Simulation summary

[DFT (r2SCAN)] B2BaBe2O6 [#15]: calculated minimum direct band gap = 6.45 eV
[r2SCAN+rVV10] C10H15Cl2N3Zn [#2]: first-neighbor distance r(N–H) = 1.02 angstrom, first-neighbor distance r(H–C) = 1.08 angstrom, first-neighbor distance r(N–C) = 1.27 angstrom, first-neighbor distance r(N–Zn) = 2.09 angstrom, first-neighbor distance r(Zn–Cl) = 2.27 angstrom
[r2SCAN+rVV10] CsNa2Te2 [#11]: average QTAIM atomic volume of Cs = 42.6 Å^3, average QTAIM atomic volume of Na = 11.2 Å^3, average QTAIM atomic volume of Te = 59.9 Å^3
[r2SCAN+rVV10] C13H12Cl2N4OS [#2]: oxygen electric field gradient (Vzz) = -16.4 ×10²¹ V/m², asymmetry parameter η of the O EFG tensor = 0.95, magnitude of e²qQ/h at the O site = 10.1 MHz, highest ν_NQR(O) = 2.70 MHz, sulfur electric field gradient (Vzz) = -25.0 ×10²¹ V/m², asymmetry parameter η of the S EFG tensor = 0.67
[DFT (r2SCAN)] BaIn6O12Sr2 [#174]: ∂Eg/∂p = 41.5 meV/GPa, calculated change in band gap per unit volumetric strain = -5.89 eV, calculated direct band gap deformation potential ∂Eg,dir/∂ln V = -6.66 eV, K = 142 GPa
[DFT (r2SCAN)] AgBi2In8 [#12]: rigidity modulus = 5.1 GPa, Young's modulus (Y) = 14.7 GPa, Poisson ratio = 0.43, volumetric mass density = 7.91 g/cc, K = 35.3 GPa, AU = 3.7
[DFT (r2SCAN)] GePd6Sr2 [#225]: mean atomic volume = 19 Å3/atom
[DFT (r2SCAN)] ScCo6Ga5 [Cmmm]: Ga 4p electron count per atom (filled states) = 2.4, normalized first moment of the occupied Ga 4p projected density of states about EF = -4.11 eV